r²SCAN+rVV10 run on Ge_2O≡Ge dangling bond near the Ge(001)/Al2O3 interface, 0.3 Å into the Ge from interface 2, the lower (001) face of Ge against Al2O3, total charge 0, reaction: Ge• + H2 → Ge-H + H (remark: one path at one site in one model; the released atom ends up bonded, not free; an end point may not be fully relaxed; the path dips below its start; not checked against measurements) finished: EIS relative to neutral DB + H2(g) = 0.20 eV
RPBE run on silicon dangling bond back-bonded to three oxygen atoms near the interface of SiO2 with Si0.5Ge0.5(001) coherently strained to Si, 3.6 Å into the amorphous SiO2 from interface 2, total charge 0, reaction: Si• + H2 → Si-H + H (remark: one path at one site in one model; the same calculation in HSE06 missed its lab check) finished: EIS relative to neutral DB + H2(g) = 0.11 eV, relative energy of the transition state (zero: separated neutral dangling bond and H2 gas molecule) = 0.65 eV, final-state energy on the reaction path, measured from the unreacted neutral dangling bond and isolated H2 = 0.65 eV, reaction energy ΔEr with non-interacting reactants and non-interacting products = 0.52 eV
r²SCAN+rVV10 run on unsaturated Si bond on an Si atom bonded to one Ge, one O and one Si near the interface of HfO2/SiO2 on Si0.5Ge0.5(001) with the in-plane lattice constant of Si, 0.4 Å into the Si0.5Ge0.5 from interface 4, the lower (001) face of Si0.5Ge0.5 against SiO2, total charge 0, reaction: Si• + H2 → Si-H + H (remark: one path at one site in one model; the released atom ends up bonded, not free; the same calculation in HSE06 missed its lab check) finished: EIS relative to neutral DB + H2(g) = -0.28 eV, relative energy of the transition state (zero: separated neutral dangling bond and H2 gas molecule) = 0.72 eV, reaction energy ΔEr with non-interacting reactants and non-interacting products = 1.00 eV
DFT (r2SCAN) run on Si dangling bond (backed by three O) near the interface of SiO2 on Si(001) under 1.5% biaxial tension, 3.6 Å into the amorphous SiO2 from interface 2, total charge 0, reaction: Si• + H2 → Si-H + H (remark: one path at one site in one model; the same calculation in HSE06 missed its lab check) finished: EIS relative to neutral DB + H2(g) = -0.02 eV, relative energy of the transition state (zero: separated neutral dangling bond and H2 gas molecule) = 0.45 eV, final-state energy on the reaction path, measured from the unreacted neutral dangling bond and isolated H2 = 0.38 eV, reaction energy ΔEr with non-interacting reactants and non-interacting products = 0.45 eV
DFT (r2SCAN) run on carbon dangling bond back-bonded to three silicon atoms near the interface of SiO2 on the polar basal faces of 4H-SiC (model #2), 0.8 Å into the 4H-SiC from interface 2, the C face, (000-1), of 4H-SiC against SiO2, total charge 0, reaction: C• + H2 → C-H + H (remark: one path at one site in one model; the same calculation in HSE06 missed its lab check) finished: EIS relative to neutral DB + H2(g) = 0.08 eV, relative energy of the transition state (zero: separated neutral dangling bond and H2 gas molecule) = 0.89 eV, final-state energy on the reaction path, measured from the unreacted neutral dangling bond and isolated H2 = 0.28 eV, reaction energy ΔEr with non-interacting reactants and non-interacting products = 0.35 eV
LC-ωPBE run on near-interface trivalent silicon (two Si back bonds, one O back bond), HfO2/SiO2 bilayer on Si(001), 0.6 Å into the Si from interface 1, the upper (001) face of Si against SiO2, total charge 0, reaction: Si• + H2 → Si-H + H (remark: one path at one site in one model; the released atom ends up bonded, not free; the same calculation in HSE06 missed its lab check) finished: EIS relative to neutral DB + H2(g) = -0.19 eV, relative energy of the transition state (zero: separated neutral dangling bond and H2 gas molecule) = 1.25 eV, final-state energy on the reaction path, measured from the unreacted neutral dangling bond and isolated H2 = 0.35 eV, reaction energy ΔEr with non-interacting reactants and non-interacting products = 0.89 eV
LC-ωPBE run on Ga dangling bond back-bonded to three N atoms near the interface of SiO2 on the polar faces of Al0.25Ga0.75N, 0.6 Å into the Al0.25Ga0.75N from interface 1, the metal face, (0001), of Al0.25Ga0.75N against SiO2, total charge 0, reaction: Ga• + H2 → Ga-H + H (remark: one path at one site in one model; the H2 is bound to the site; the released atom ends up bonded, not free; not checked against measurements) finished: EIS relative to neutral DB + H2(g) = -0.26 eV, relative energy of the transition state (zero: separated neutral dangling bond and H2 gas molecule) = 0.76 eV, final-state energy on the reaction path, measured from the unreacted neutral dangling bond and isolated H2 = -0.25 eV, reaction energy ΔEr with non-interacting reactants and non-interacting products = 1.01 eV
hybrid DFT (HSE06) run on •Ge≡Ge3 defect near the GeO2/Ge(001) interface, 1.5 Å into the Ge from interface 2, total charge 0, reaction: Ge• + H2 → Ge-H + H (remark: one path at one site in one model; the released atom ends up bonded, not free; not checked against measurements) finished: EIS relative to neutral DB + H2(g) = 0.37 eV, reaction energy ΔEr with non-interacting reactants and non-interacting products = 1.72 eV
HISS run on N DB with two Si back bonds and one Ga back bond near the Si3N4/Al0.25Ga0.75N interfaces on the polar faces, 1.1 Å into the amorphous Si3N4 from interface 1, the metal face, (0001), of Al0.25Ga0.75N against Si3N4, total charge 0, reaction: N• + H2 → N-H + H (remark: one path at one site in one model; the released atom ends up bonded, not free; not checked against measurements) finished: EIS relative to neutral DB + H2(g) = 1.83 eV, relative energy of the transition state (zero: separated neutral dangling bond and H2 gas molecule) = 2.00 eV, final-state energy on the reaction path, measured from the unreacted neutral dangling bond and isolated H2 = -0.03 eV, reaction energy ΔEr with non-interacting reactants and non-interacting products = 0.20 eV
r²SCAN+rVV10 run on •N≡Ga3 center near the interface of Al2O3 on Al0.25Ga0.75N(0001), 1.0 Å into the Al0.25Ga0.75N from interface 2, the N face, (000-1), of Al0.25Ga0.75N against Al2O3, total charge 0, reaction: N• + H2 → N-H + H (remark: one path at one site in one model; the start was held apart, and is no minimum; not checked against measurements) finished: EIS relative to neutral DB + H2(g) = 0.38 eV
RPBE run on Si dangling bond (backed by three O) near the interface of nitrided SiO2 on Si0.75Ge0.25(110) strained to Si, 6.1 Å into the amorphous SiO2 from interface 1, total charge 0, reaction: Si• + H2 → Si-H + H (remark: one path at one site in one model; the same calculation in HSE06 missed its lab check) finished: EIS relative to neutral DB + H2(g) = 0.14 eV, relative energy of the transition state (zero: separated neutral dangling bond and H2 gas molecule) = 0.70 eV, final-state energy on the reaction path, measured from the unreacted neutral dangling bond and isolated H2 = 0.68 eV, reaction energy ΔEr with non-interacting reactants and non-interacting products = 0.55 eV
HISS run on a Ga dangling bond (backed by three N) near the interface of SiO2 on the polar faces of GaN, 0.7 Å into the GaN from interface 1, the Ga face, (0001), of GaN against SiO2, total charge 0, reaction: Ga• + H2 → Ga-H + H (remark: one path at one site in one model; the released atom ends up bonded, not free; an end point may not be fully relaxed; not checked against measurements) finished: EIS relative to neutral DB + H2(g) = 0.03 eV, relative energy of the transition state (zero: separated neutral dangling bond and H2 gas molecule) = 0.94 eV, final-state energy on the reaction path, measured from the unreacted neutral dangling bond and isolated H2 = 0.48 eV, reaction energy ΔEr with non-interacting reactants and non-interacting products = 1.10 eV
RPBE run on •N≡Ga3 center near the interface of Al2O3 on GaN(0001), 1.1 Å into the GaN from interface 2, the N face, (000-1), of GaN against Al2O3, total charge 0, reaction: N• + H2 → N-H + H (remark: one path at one site in one model; the start was held apart, and is no minimum; the released atom ends up bonded, not free; not checked against measurements) finished: EIS relative to neutral DB + H2(g) = 1.05 eV
DFT (r2SCAN) run on near-interface Ga dangling bond with three N back-bonds at Al2SiO5/GaN(0001), 0.9 Å into the GaN from interface 1, the Ga face, (0001), of GaN against Al2SiO5, total charge 0, reaction: Ga• + H2 → Ga-H + H (remark: one path at one site in one model; the released atom ends up bonded, not free; not checked against measurements) finished: EIS relative to neutral DB + H2(g) = 1.03 eV, relative energy of the transition state (zero: separated neutral dangling bond and H2 gas molecule) = 1.64 eV, reaction energy ΔEr with non-interacting reactants and non-interacting products = 1.51 eV
r²SCAN+rVV10 run on a Si dangling bond (backed by two Si and one O) near the interface of HfO2 on Si(001), 0.6 Å into the Si from interface 2, the lower (001) face of Si against HfO2, total charge 0, reaction: Si• + H2 → Si-H + H (remark: one path at one site in one model; the released atom ends up bonded, not free; the same calculation in HSE06 missed its lab check) finished: EIS relative to neutral DB + H2(g) = 0.09 eV, relative energy of the transition state (zero: separated neutral dangling bond and H2 gas molecule) = 0.77 eV, final-state energy on the reaction path, measured from the unreacted neutral dangling bond and isolated H2 = 0.09 eV, reaction energy ΔEr with non-interacting reactants and non-interacting products = 1.03 eV
r²SCAN+rVV10 run on N dangling bond (backed by two Si) near the interface of Si3N4 on Si(001), 0.4 Å into the Si from interface 1, total charge 0, reaction: N• + H2 → N-H + H (remark: one path at one site in one model; the released atom ends up bonded, not free; the reactants have a lower arrangement; not checked against measurements) finished: EIS relative to neutral DB + H2(g) = 0.66 eV
hybrid DFT (HSE06) run on unsaturated Ge bond with Ge_2Si back-bonds near the SiO2/Si0.25Ge0.75(001) interface, Si0.25Ge0.75 being strain-free, 0.5 Å into the Si0.25Ge0.75 from interface 2, total charge 0, reaction: Ge• + H2 → Ge-H + H (remark: one path at one site in one model; the released atom ends up bonded, not free; the reactants have a lower arrangement; this method missed its lab check) finished: EIS relative to neutral DB + H2(g) = 0.70 eV
r²SCAN+rVV10 run on Si_2O≡Si dangling bond near the Si(001)/Al2O3 interface, 0.6 Å into the Si from interface 1, the upper (001) face of Si against Al2O3, total charge 0, reaction: Si• + H2 → Si-H + H (remark: one path at one site in one model; the released atom ends up bonded, not free; may include a change elsewhere in the stack; the same calculation in HSE06 missed its lab check) finished: EIS relative to neutral DB + H2(g) = 0.02 eV, relative energy of the transition state (zero: separated neutral dangling bond and H2 gas molecule) = 0.87 eV, reaction energy ΔEr with non-interacting reactants and non-interacting products = 1.21 eV
HISS run on •Ge≡Ge3 defect near the SiO2/Ge(001) interface, 0.7 Å into the Ge from interface 1, total charge 0, reaction: Ge• + H2 → Ge-H + H (remark: one path at one site in one model; not checked against measurements) finished: EIS relative to neutral DB + H2(g) = 0.01 eV, relative energy of the transition state (zero: separated neutral dangling bond and H2 gas molecule) = 1.47 eV, final-state energy on the reaction path, measured from the unreacted neutral dangling bond and isolated H2 = 1.36 eV, reaction energy ΔEr with non-interacting reactants and non-interacting products = 1.33 eV
RPBE run on Si4O5N2/Si(001) interface, Si dangling bond (backed by three Si, a centre of the Pb family) near the interface, 0.9 Å into the Si from interface 1, total charge 0, reaction: Si• + H2 → Si-H + H (remark: one path at one site in one model; the released atom ends up bonded, not free; the reactants have a lower arrangement; the same calculation in HSE06 missed its lab check) finished: EIS relative to neutral DB + H2(g) = 0.97 eV
hybrid DFT (HSE06) run on trivalent Si center back-bonded to two N atoms and one O atom near the Si(001)/Si2N2O interface, 3.5 Å into the amorphous Si2N2O from interface 1, total charge 0, reaction: Si• + H2 → Si-H + H (remark: one path at one site in one model; not checked against measurements) finished: EIS relative to neutral DB + H2(g) = 0.65 eV, relative energy of the transition state (zero: separated neutral dangling bond and H2 gas molecule) = 0.89 eV, final-state energy on the reaction path, measured from the unreacted neutral dangling bond and isolated H2 = 0.81 eV, reaction energy ΔEr with non-interacting reactants and non-interacting products = 0.45 eV
HISS run on C dangling bond (backed by three C) near the interface of SiO2 on diamond(111), 0.7 Å into the diamond from interface 1, total charge 0, reaction: C• + H2 → C-H + H (remark: one path at one site in one model; not checked against measurements) finished: EIS relative to neutral DB + H2(g) = 0.05 eV, relative energy of the transition state (zero: separated neutral dangling bond and H2 gas molecule) = 0.72 eV, final-state energy on the reaction path, measured from the unreacted neutral dangling bond and isolated H2 = 0.04 eV, reaction energy ΔEr with non-interacting reactants and non-interacting products = -0.01 eV
LC-ωPBE run on •N=Si2 center near the Si3N4 interface with polar GaN surfaces, 5.5 Å into the amorphous Si3N4 from interface 1, the Ga face, (0001), of GaN against Si3N4, total charge 0, reaction: N• + H2 → N-H + H (remark: one path at one site in one model; an end point may not be fully relaxed; not checked against measurements) finished: EIS relative to neutral DB + H2(g) = 1.10 eV, reaction energy ΔEr with non-interacting reactants and non-interacting products = -0.46 eV
hybrid DFT (HSE06) run on a Ge dangling bond (backed by two Ge and one O) near the interface of HfO2 on Ge(001), 0.4 Å into the Ge from interface 2, the lower (001) face of Ge against HfO2, total charge 0, reaction: Ge• + H2 → Ge-H + H (remark: one path at one site in one model; the released atom ends up bonded, not free; the start is hardly a minimum; not checked against measurements) finished: EIS relative to neutral DB + H2(g) = 0.87 eV